First-principles data

- VSe2 [P-3m1], sheet, 1 layer: vdW-DF-cx (remark: not the ground state) net magnetic moment μ 0.20 μ_B/atom
- KFeCl3 [Pnma], (001) surface, 7.1 Å film: MACE-MPA-0 (machine-learned potential) surface energy σ 0.23 J/m²
- rhombohedral ordered InP0.25As0.75 [R3m], S_As (site 1 of 3), 1 in 12: r²SCAN calculated HOMO-LUMO gap 0.000 eV
- CoNiSi2 [Pmc21], (110) surface, 8.2 Å film: PBE (remark: doubtful: it includes the strain energy of another functional's geometry) surface energy σ 1.78 J/m²
- MgGeP2 [I-42d]: PBEsol (remark: doubtful) average electronic part of the relative permittivity 9.682, zero-frequency electronic refractive index (directional average) 3.111
- hexagonal niobium carbide (11-20) [P6_3/mmc], 4.7 Å film: r²SCAN vacuum work function 4.01 eV; vs measured: NbC (Fm-3m): work function 3.8 eV
- rhombohedral BrClK2O6 [R3m], neutral V_Cl, 70-atom cell, from the pure elements: r2SCAN+rVV10 (remark: doubtful: it includes the strain energy of another functional's geometry) defect formation energy 1.87 eV
- tetragonal Al3CoIrNi [P4mm]: PBEsol unit cell dimension a 2.914 Å, c-axis length 8.592 Å
- orthorhombic CoNi3Si8 [Cmmm], neutral V_Si (next to 4 Ni), 24-atom cell, from the pure elements: PET-OMat-S (machine-learned potential) defect formation energy 1.35 eV
- AlFe2O4 spinel: LDA density of states N(E) averaged over approximately EF ± 0.4 eV 0.481 states/eV per atom, near-EF spin polarization -55.63 %, maximum atom-resolved spin moment 3.622 Bohr magnetons
- Mg4SnSi3N8 [C2], Al substituting for Si (site 2 of 2), 1 in 6: PBEsol+D3(BJ) (remark: doubtful: it includes the strain energy of another functional's geometry) substitution energy 2.23 eV
- zinc-blende InSb [F-43m], (110) surface, 6.9 Å film: PBE ionization potential 4.53 eV; vs measured: ionisation energy 4.77 eV (single crystal, (110) face, 300 K, p-type, 5e14 cm-3, photoelectric emission)